formula, space group, case, method, work function [eV], measured
ScTiFeCo3GaAl, R3m, (11-20) surface, r2SCAN, 4.3, -
ThCr2Si2-type As2BaPd2, No. 139, (112) facet, r2SCAN, 3.5, -
antifluorite PRh2, -, (111) facet, r2SCAN, 4.7, -
RhPdSn, Pnma, (013) surface, r2SCAN, 4.7, -
Mn2C, Pnnm, (210) surface, r2SCAN, 4.2, -
AlFe3, No. 223, (111) facet, r2SCAN, 4.2, -
B20 CoSi, P213, "(210) surface, no spin", PBEsol, 4.9, CoSi (P213): work function = 4.87 eV (polycrystal)
Re3ZnZr2, No. 166, (10-17) facet, r2SCAN, 3.8, -
Nb3Zn, Pm-3n, (210) surface, r2SCAN, 4.1, -
GaGe2InTe, No. 74, (011) facet, r²SCAN+rVV10, 4.4, -
AuHg2Rh3Y2, No. 47, (111) facet, r²SCAN+rVV10, 3.9, -
Al9Fe2, No. 14, (10-2) facet, r2SCAN, 4.1, -
LuReN3, Pnma, (121) surface, r2SCAN, 4.4, -
CeRu2Sm2, No. 15, (11-1) facet, r2SCAN, 2.8, -
CrN4Th2, No. 139, (103) facet, r2SCAN, 4.2, -
Ti2MnNiGeSi, Pmn21, (120) surface, r²SCAN+rVV10, 4.6, -
Hf2Si, No. 70, (010) facet, r2SCAN, 3.6, -
Y2PdAs2, P63/mmc, (30-38) surface, r2SCAN, 3.8, -
CuO20V8, No. 10, (001) facet, r2SCAN, 5.2, -
Ho2In3, No. 83, (121) facet, r2SCAN, 3.8, -
PTa3, No. 86, (210) facet, r2SCAN, 3.6, -
Co9TiV2, No. 164, (10-10) facet, r2SCAN, 4.4, -
Fe4P2Ta, No. 136, (211) facet, r2SCAN, 4.5, -
Al2FeRh, No. 123, (103) facet, PBEsol, 4.6, -